* SSc2Si (space group No. 166): PET-OMAD-S (machine-learned potential) bulk modulus B 82 GPa
* MgAl2SnO6 (magnesium aluminum tin oxide) (space group No. 146): DFT-PBEsol bulk modulus B 192 GPa
* ScAuO2 (scandium gold oxide) (space group No. 166): PBEsol+U bulk modulus B 156 GPa
* Mo3S2Se3Te (space group No. 8): rVV10 bulk modulus B 49 GPa
* In2Ga4NP4As (space group P1): MACE-MPA-0+D3(BJ) (machine-learned potential) bulk modulus B 78 GPa
* FH2MgRb (space group No. 123): DFT (LDA) bulk modulus B 52 GPa
* ZrAuAl intermetallic (space group No. 194): BEEF-vdW bulk modulus B 118 GPa
* La10CuAu intermetallic (space group No. 139): SevenNet-l3i5 (machine-learned potential) (remark: doubtful: it relaxed to a cell whose proportions differ from the given one's by over 8%) bulk modulus B 31 GPa